Simulation summary

RhPt8Pd2 in C2/m, (001) surface, 11.9 Å film by PET-OMAD-S (machine-learned potential) → surface energy per unit area 2.02 J/m²
Fe4 Ni5(100) in I4/mmm, #139, 15.0 Å film by r²SCAN → electron work function 4.21 eV
IrGa2 in P-62m, (10-10) surface, 12.3 Å film by GAM (remark: doubtful: it includes the strain energy of another functional's geometry) → surface energy per unit area 1.46 J/m²
Mg3BN3 in P63/mmc, Pd substituting for B, 1 in 8 by r²SCAN → total spin moment m_s of the cell 1 Bohr magnetons, maximum local spin moment 0.583 Bohr magnetons